DFT results

Within r²SCAN+rVV10, indium tin antimonide (InSn₃Sb) in C2/m is found to have a K_0 of 43 GPa.

Ti2TcO6 in Imm2 was studied in r²SCAN, where its K_0 equals 187 GPa.

nickel molybdenum chloride (Ni₂Mo₃Cl₁₄) in C2/m was studied in r²SCAN+U+rVV10, where its K_0 equals 22 GPa.

Within r²SCAN, copper gold tin germanide (Cu₅AuSnGe) in Pmm2 is found to have a K_0 of 127 GPa.